When a Ti<sub>5</sub>Ge(100) slab in Cmmm, orthorhombic (7.8 Å film) is calculated with HISS, the density of states N(E) averaged over approximately E<sub>F</sub> ± 0.2 eV is 0.488 states/eV per atom.

When a CoZrMg(110) slab in Cmcm, orthorhombic (12.4 Å film) is calculated with BEEF-vdW (remark: doubtful: it includes the strain energy of another functional's geometry), the specific surface energy is 1.7 J/m2.

We ran r2SCAN+rVV10 on a Be-for-B substitution (Be<sub>B</sub>) in YSrBS<sub>4</sub> in P2<sub>1</sub>/m, monoclinic (1 in 4) and found that its calculated width of the largest electronic gap close to E<sub>F</sub> is 1.829 eV and its calculated E<sub>gap</sub> (HOMO-LUMO) is 0.000 eV.

When neutral interstitial Cu (Cu<sub>i</sub>) in Cu<sub>8</sub>AgSe<sub>6</sub> in R-3, rhombohedral (30-atom cell) is calculated with r2SCAN meta-GGA, the maximum change in position of a host atom is 0.223 Å.